First-principles data

Compound	System	Theory	Remark	Lattice constant a [Å]	c-axis lattice parameter [Å]
layered hexagonal (held flat) Al0.75Sc0.25N with Be on 8.33% of the cation sites and O on 8.33% of the anion sites	stress-free, one quasi-random Al32Sc12Be4N44O4 cell	r2SCAN+rVV10	not checked against measurements	3.349	4.307